Simulation summary

Hf4In3C2(0001) surface [P3m1, No. 156] | the study of adsorption in HSE06 (starting from r²SCAN's structures) | adsorption energy of H by HSE06 -0.96 eV
ScZr3C4(100) surface [Pm-3m, No. 221] | the study of adsorption in HSE06 (starting from r²SCAN's structures) (remark: on one of two sides that nearly tie) | adsorption energy of H by HSE06 -1.57 eV
Y2Mg2NiCuBi4 [R3m], (01-18) surface | the study of adsorption in HSE06 (starting from r²SCAN's structures) (remark: on one of two sides that nearly tie) | adsorption energy of H by HSE06 -0.12 eV
ZnAl2SnAs4(102) surface [I-42m, No. 121] | the study of adsorption in HSE06 (starting from r²SCAN's structures) | adsorption energy of H by HSE06 -0.14 eV
NiCuZnAl(110) surface [F-43m, No. 216] | the study of adsorption in HSE06 (starting from r²SCAN's structures) | adsorption energy of H by HSE06 -0.34 eV
Na2Ca2SiTe(01-12) surface [R-3m, No. 166], slab: large | the study of adsorption in HSE06 (starting from r²SCAN+rVV10's structures) (remark: at this coverage) | adsorption energy of H by HSE06 0.42 eV
chalcopyrite magnesium silicon arsenide(110) surface, slab: large | the study of adsorption in HSE06 (starting from r²SCAN's structures) | adsorption energy of H by HSE06 0.01 eV
CoNi2Si6(0001) surface [P-3m1, No. 164] | the study of adsorption in HSE06 (starting from r²SCAN's structures) | adsorption energy of H by HSE06 0.11 eV | adsorption energy of S by HSE06 -0.58 eV | adsorption energy of H less that of S by HSE06 0.69 eV
OsPd11Au4Sn16(10-10) surface [P-3m1, No. 164] | the study of adsorption in HSE06 (starting from r²SCAN's structures) | adsorption energy of H by HSE06 -0.70 eV | adsorption energy of S by HSE06 -0.93 eV | adsorption energy of H less that of S by HSE06 0.23 eV
W5ReSi12(31-1) surface [P2/m, No. 10] | the study of adsorption in HSE06 (starting from r²SCAN's structures) | adsorption energy of H by HSE06 -0.63 eV | adsorption energy of Cl by HSE06 -1.36 eV | adsorption energy of H less that of Cl by HSE06 0.73 eV
La6SnTe7(100) surface [P21, No. 4] | the study of adsorption in HSE06 (starting from r²SCAN+rVV10's structures) (remark: at this coverage) | adsorption energy of H by HSE06 -0.28 eV
Bi2GeO5 [Cmc21], (310) surface | the study of adsorption in HSE06 (starting from r²SCAN's structures) | adsorption energy of H by HSE06 -0.46 eV
NaAgGa2O4(01-12) surface [P-3m1, No. 164] | the study of adsorption in HSE06 (starting from r²SCAN's structures) (remark: at this coverage) | adsorption energy of H by HSE06 0.48 eV
MnSiN2 [Pna21], (100) surface, slab: large | the study of adsorption in HSE06 (starting from r²SCAN's structures) | adsorption energy of H by HSE06 -0.61 eV
ordered In0.75Al0.25N(010) surface [Cm, No. 8] | the study of adsorption in HSE06 (starting from r²SCAN's structures) (remark: at this coverage) | adsorption energy of H by HSE06 -0.89 eV
titania(110) surface [C2/m, No. 12] | the study of adsorption in HSE06 (starting from r²SCAN's structures) | adsorption energy of H by HSE06 -0.01 eV